We ran SevenNet-l3i5 (machine-learned potential) on a neutral In-on-Al antisite in Al3Ga2InP6 (space group P31m, no. 157) (36 atoms per supercell, pure elements as reference) and found that its defect formation enthalpy ΔH_f is 0.91 eV.

When a neutral Cd-on-Mg antisite in CdMgSe2 (space group R3m, no. 160) (28 atoms per supercell, pure elements as reference) is calculated with DFT-LDA (remark: doubtful: it includes the strain energy of another functional's geometry), the defect formation enthalpy ΔH_f is 1.27 eV.